Simulation summary

When a sheet of Janus SSeSn (P3m1, no. 156) (2 layers) is calculated with PBE0@PBE (remark: doubtful), the ionization potential is 7.2 eV.